First-principles data

Nb₃TeBr₃Cl₄ [P3m1, no. 156] by DD-r2SCANH with spin-orbit coupling -> calculated band gap 1.87 eV
MoRe₃B₄ [P-6m2, no. 187] by r2SCAN -> density 13.61 g/cm³, cohesive energy 6.88 eV/atom, states at Fermi level 0.467 per eV per atom
NaBaMgGaSe₄ [I-4, no. 82] by PBEsol -> shear modulus 16 GPa, Young's modulus 41 GPa
tricalcium divanadate (Ca₃V₂O₈) [C2/c, no. 15], temperature: 300 by Boltzmann equation in the hybrid HSE06 -> mean width of the phonons, as a share of their frequency, at 300 K by the Boltzmann equation in HSE06 8.10 %
Y₄As₃ [R-3m, no. 166] by optB86b-vdW -> formation energy -1.35 eV per atom
Be₃TiN₃ [P6₃/mmc, no. 194], spin-orbit: if heavy by r2SCAN with the coupling to phonons -> Sommerfeld coefficient γ in r2SCAN, with any correction for spin-orbit coupling 4.47 mJ/(mol K²)
MgFeAlO4 [Imma] by r2SCAN+U -> bulk modulus 196 GPa
SnBrF [Pnma, no. 62], (001) face by r2SCAN -> ionization potential 6.59 eV
delafossite silver chromium dioxide [R-3m, no. 166] by r2SCAN -> bulk modulus 160 GPa
LaRu₄P₁₂ [Im-3, no. 204] by r2SCAN -> bulk modulus 174 GPa [lab value: bulk modulus = 172 GPa (filled skutterudite)]
Ga₂OF₄ [P2₁/c, no. 14] by r2SCAN -> formation energy -2.67 eV per atom
Y₂CF₂ [P-3m1, no. 164], temperature: 300, grain: 20 by Boltzmann equation in r2SCAN -> mean lattice thermal conductivity at 300 K by the Boltzmann equation in r2SCAN 7.62 W/(m K), lattice thermal conductivity in its worst direction at 300 K by the Boltzmann equation in r2SCAN 5.44 W/(m K), ratio of the best direction's lattice thermal conductivity to the worst's at 300 K by the Boltzmann equation in r2SCAN 1.60, mean width of the phonons, as a share of their frequency, at 300 K by the Boltzmann equation in r2SCAN 2.20 %, share of the lattice thermal conductivity that is tunnelling between modes at 300 K by the Boltzmann equation in r2SCAN 3.00 %, mean lattice thermal conductivity in r2SCAN at 300 K in grains of 20 nm 3.8 W/(m K)
ordered NaSn₀.₅Ge₀.₅I₁.₅Br₁.₅ [R3, no. 146], (10-14) face by r2SCAN+rVV10 -> surface energy 0.19 J/m²
Sc₂NbN₃ [I4/mmm, no. 139] by r2SCAN -> formation energy -1.87 eV per atom
Na₂PdC₂ [P-3m1, no. 164] by TASK -> calculated excess of the least direct gap over the band gap in TASK 0.06 eV
In4Al3Si3O12Br [P-43n] by r2SCAN+rVV10 -> volume 17.8 Å³ per atom